InP [P63mc], wurtzite-type, stretched along [0001] with transverse and shear stresses relaxed to zero / r²SCAN / shortest interatomic distance d(In–P) at the highest stress for pairs that were neighbours before straining: 2.58 Å / longest In-P distance at maximum stress among pairs that are neighbours in the undeformed lattice: 2.94 Å
ordered Hf0.5Zr0.5O2 [Pc], tantalum dopant on a hafnium site (TaHf), overall spin moment 2 μB when the defect charge is -1, 1 μB when it is -2 / r²SCAN (remark: one charge is never the lowest (negative U); this method missed its lab check) / (1-/2-) CTL above the VBM: 4.44 eV / (1-/2-) CTL below the CBM: 0.03 eV
tetragonal SrTiO3 [I4/mcm], Cr on Ti's site, charge -1, spin 3/2, about C1 symmetry, nucleus: Cr with 6 O at 1.97 to 1.99 Å, part of the defect and with the most spin / DD-PBE0 on HSE06 geometries (remark: not checked against measurements; some of the distortion may be the host's own; its structure isn't quite that of the measured centre) / ⁵³Cr quadrupole coupling constant: 0.63 MHz
planar-constrained hexagonal h-AlN with 16.7% of the cations replaced by Zn and 16.7% by Hf, Al32Zn8Hf8N48 SQS supercell, one configuration, coherent with wurtzite (0001) at +1% biaxial strain / LDA (remark: not checked against measurements) / a-axis length: 3.225 Å / c-axis lattice constant: 4.497 Å
Hf0.25Zr0.75O2:Ti (Pca2₁, Ti on 6.25% of cation sites), relaxed lattice parameters and positions (zero stress), one Zr23Hf7Ti2O64 SQS, no configurational averaging / HSE06 on r²SCAN+rVV10 geometries (remark: not checked against measurements) / computed band-gap energy (counting any defect levels): 4.68 eV
BN [F-43m], struck B lattice atom, 117 eV transferred to an atom coordinated to 4 N, single event, 184 atoms per cell, 0 K, initial momentum along [0.27 -0.77 1], 48° off the direction to a bonded atom, B lying 2.5 Å downrange at a lateral offset of 0.6 Å / PBEsol on r²SCAN geometries (remark: not checked against measurements) / max. PE over trajectory frames (perfect lattice taken as zero): 80.44 eV
LaF3 (0001), ligand transfer F* + BF2Cl → Cl* + BF3, which hands Cl to a top La atom (originally bonded to 9 F), 1.33 nm^2 surface supercell / r²SCAN+rVV10 / q_Bader(La, reacting atom) at the TS: 2.38 e / q_Bader(F, reacting atom) at the TS: -0.86 e / q_Bader(B, reacting atom) at the TS: 2.47 e / q_Bader(Cl, reacting atom) at the TS: -0.71 e
non-crystalline AlOF, ligand transfer F* + Ga(NMe2)3 → NMe2* + GaF(NMe2)2, which hands NMe2 to a top Al atom (originally bonded to 4 F and 2 O), 1.39 nm^2 surface supercell / transition-state theory on HSE06-D3(BJ)//r²SCAN+rVV10 (remark: r2SCAN+rVV10 missed its lab check on barriers; a higher saddle may lie on the way; a lower path may exist; one site of one small amorphous model; the barrier may be largely the molecule's release from another site; the starting site has a lower form) / log10 k (k in s⁻¹) at 150 °C, starting from the adsorbed state: -28.4 / log10 k (k in s⁻¹) at 250 °C, starting from the adsorbed state: -20.8 / log10 k (k in s⁻¹) at 350 °C, starting from the adsorbed state: -15.6
octafluorocyclobutane adsorbed on bare TiN(111), ending in Ti, coverage 1.08 per nm², intact / r²SCAN+rVV10 (remark: the slab's magnetism is unchecked; the slab's magnetism is probably much exaggerated; at best metastable, as a reacted form is lower in r2SCAN+rVV10) / energy cost of deforming the surface to its adsorbed geometry: 0.00 eV / adsorbate strain energy (distortion/interaction analysis): 0.01 eV / ΔE_int of the deformed adsorbate and slab: -0.33 eV / nonlocal dispersion contribution to the adsorption energy: -0.29 eV
tetragonal Nb4N3 [I4/mmm, tetragonal], Au incorporated on the N sublattice, lowest-energy inequivalent site / PBEsol on r²SCAN geometries (remark: not checked against measurements) / defect formation energy of dissolved Au, chemical potentials set by bulk Au and N2: 8.13 eV
amorphous Ga2O3, Ga atom (bonded to 4 O; 3.43 Å from the defect) (the lower in shift of 2 such) at an O vacancy with one H 2.4 Å away (charge -1; as H on metal; the missing O was bonded to 4 Ga; the metals nearest to the vacant site are Ga at 1.2 Å, Ga at 1.5 Å, Ga at 3.2 Å, Ga at 3.4 Å and Ga at 3.4 Å) / r²SCAN (remark: not checked against measurements; a learned potential made the glass; metals trap two of the electrons; without the cell's charged background, about 0.2 eV higher per unit of positive charge; with the core hole its sign may differ) / initial-state contribution to the Ga 1s binding energy shift from the average over Ga atoms in the defect-free film: 0.06 eV / Ga 1s BE shift (initial state only, same atom, defective minus pristine): -0.12 eV
Al-P co-doped m-HfO2 (P21/c), 3.12 cat% Al and 3.12 cat% P, relaxed lattice parameters and positions (zero stress), one Hf30AlPO64 SQS, no configurational averaging / HSE06 on r²SCAN+rVV10 geometries (remark: not checked against measurements; a more distorted form of the stress-free polar phase is lower) / E − E_Pca2_1: -71.0 meV per formula unit
Ti impurity replacing Hf at the 180° DW on (010) in the polar o-phase (Pca2_1) of Hf0.5Zr0.5O2, tetragonal pattern preserved, polar layers aligned, layered cation ordering alternating along c, charge state 0, defect at (0, 0, 0) in the nonpolar parent cell, one defect per 53 Å² of wall area / r²SCAN+rVV10 (remark: not checked against measurements) / defect-to-DW binding energy (positive means attraction): 0.212 eV / abs(E_domain 1 − E_domain 2) of the defect: 0.000 eV
amorphous In2O3 (a-In2O3), O atom (neighbours In at 2.08 Å (which has 5 O), In at 2.18 Å (5 O), In at 2.19 Å (5 O), In at 2.27 Å (5 O); 2.58 Å from the defect) at an O vacancy holding one H (charge +1; as H on metal; the missing O was bonded to 4 In; nearest metals In at 1.9 Å, In at 2.2 Å, In at 2.2 Å, In at 2.7 Å and In at 3.4 Å) / LAK on r²SCAN geometries (remark: such values missed their lab check; a learned potential made the glass) / ¹⁷O quadrupolar coupling constant C_Q: -1.24 MHz / electric field gradient asymmetry parameter: 0.41
OsAl [Pm-3m], La migration by the vacancy mechanism, starting from La on Os's site and a vacancy of Os, whose lowest pair has La moved to Al's site, rich limits set by the pure elements or spontaneous vacancies, ignoring other compounds / PBEsol on r²SCAN geometries (remark: the same calculation in r2SCAN missed its lab check; an upper bound; diffusion in real samples may be far faster) / Q with thermal equilibrium vacancies (Os-rich limit): 4.04 eV / Q with thermal equilibrium vacancies (Al-rich limit): 3.34 eV
non-crystalline GeS2, one N2 molecule, lowest-energy interstitial site of one cell, centre 3.03 Å from the nearest pristine host atom, shortest contact with the host N···S 3.17 Å, static configuration / r²SCAN+rVV10 (remark: a learned potential made the glass) / QTAIM charge of the molecule: -0.05 e / separation of the bonded atoms in the molecule: 1.113 Å / displacement of the most displaced atom of the amorphous host: 0.42 Å / ΔE_strain of the amorphous host: 0.07 eV
monoclinic ZrO2, magnesium dopant on a zirconium site (MgZr), overall spin moment 1 μB when the defect charge is +1, 0 μB when it is 0 / HISS (remark: the same atoms are lower as another defect; such values missed their lab check) / emission bandwidth at 0 K for electron capture by a center of charge +1: 0.67 eV
ligand-dissociation step Ni(CH3N(CH3)CH2CHN(CH3)CH3)* ⟶ Ni* + CH3N(CH3)CH2CHN(CH3)CH3* at the Ni(111) surface / rev-vdW-DF2 / transition-state Ni–N bond length for the bond being broken: 2.78 Å / transition-state imaginary-mode wavenumber with immobile slab atoms, sign dropped: 70 1/cm / q_Bader(ads) at the TS: 0.03 e / change in forward activation energy on including zero-point energy: -0.01 eV
a-InGaO (In:Ga = 1:5), Ga atom (bonded to 6 O; 3.67 Å from the defect) at an O vacancy holding one H (charge +1; as H on metal; the missing O was bonded to 1 In and 2 Ga; nearest metals Ga at 1.7 Å, Ga at 1.8 Å, In at 2.6 Å, Ga at 3.3 Å and In at 3.7 Å) / r²SCAN (remark: such values missed their lab check; a learned potential made the glass) / ⁷¹Ga quadrupole coupling constant (C_Q): -30.6 MHz / electric field gradient asymmetry parameter: 0.26
m-HfO2, niobium dopant on a hafnium site (NbHf), charge-state-specific ground-state geometry / DD-r²SCAN (remark: the supercell may bias an open shell's anisotropy; not checked against measurements) / rate of change of formation energy with (001) in-plane biaxial tensile strain at charge 0: 38 meV/% / formation energy change per unit tensile strain under [100] uniaxial stress, defect charge 0: 6 meV/%
an adatom of F on the S face on free-standing monolayer WSSe (Janus 2H) / rev-vdW-DF2 (remark: not checked against measurements) / ΔH_f(q = 0) vs F2 gas: -0.56 eV
Mn at the (21-31) twin boundary in hcp Ru, substituting for Ru, 1.07 solute atoms per nm² / LDA / magnetic moment of the Mn solute: 1.77 μB
cubic Sc2O3 [Ia-3], interstitial silver atom (Ag_i) / r²SCAN (remark: the spin is unsure; a lower state may be missing) / unpaired electron number in the q = +3 state: 2 / unpaired electron number in the q = +2 state: 1 / unpaired electron number in the q = +1 state: 0.0 / local magnetic moment on the Ag atom in charge state +3, within its PAW sphere: 0.57 μB / local magnetic moment on the Ag atom in charge state +2, within its PAW sphere: 0.34 μB
wz-GaN:Mg,Zr with 16.7% Mg and 16.7% Zr as percentages of all cation sites, (0001) layer under equibiaxial strain of +2%, one Ga32Mg8Zr8N48 special quasi-random cell, domain-wall-free polarity inversion through the h-BN-like layered structure / r²SCAN+rVV10 (remark: not checked against measurements) / polarization switching barrier: 239.9 meV per formula unit / reaction energy of polarization switching, E_final − E_initial, without dopant rearrangement: -0.7 meV per formula unit / spontaneous polarisation along c, taken as half the switched charge: 108.5 μC/cm²